First-principles data

When the reaction O-H* + Hf(MeCp)2Me2 → O-Hf(MeCp)2Me* + CH4 (Hf(MeCp)2Me2 = dimethylbis(methylcyclopentadienyl)hafnium) on methyl-terminated amorphous SiO2 with residual OH (2.8 Si-CH3 and 1.4 OH per nm²), a model of SiOCH (surface cell area 1.45 nm², p = 10 Pa) is calculated with transition-state theory on r2SCAN+rVV10 (remark: not checked against measurements; one patch of a glass that a learned potential made; the slab may have a lower form), the Arrhenius activation energy of desorption of the gaseous product (250 °C) is 0.04 eV, the log10 of the prefactor of desorption of the gaseous product in s⁻¹ (250 °C) is 12.9 and the log10 of the rate constant of desorption of the gaseous product in s⁻¹ (250 °C) is 12.4. We ran transition-state theory on ωB97M-V//r2SCAN+rVV10 on the reaction O-H* + SiH3Cl → O-SiH3* + HCl on amorphous Al2O3 with 7.2 OH per nm² (1.11 nm² cell, gas at 10 Pa) (remark: not checked against measurements; one patch of a glass that a learned potential made; other bonds change too; the slab has a lower form) and found that its Arrhenius activation energy of desorption of the gaseous product (250 °C) is 0.12 eV and its log10 of the rate constant of desorption of the gaseous product in s⁻¹ (250 °C) is 12.9.